First-principles data

crystal, case, functional, In(central)–P(leaving) bond length [angstrom], absolute value of the imaginary frequency [cm⁻¹]
"transition state 1 of aqueous acid hydrolysis by H3O⁺ cleaving the In-P bond of In(OH)2(H2O)-PH2, modelling InP", "2 further explicit waters, etchant at 1 mol/L, hydrolysis; at this point: 3 H transfers", B3LYP-D4/C-PCM, 2.525, 1142